Simulation summary

HfZr6In (space group P-6m2) by SOGGA -> average DOS within approximately ±0.4 eV of the Fermi level 1.034 states/eV per atom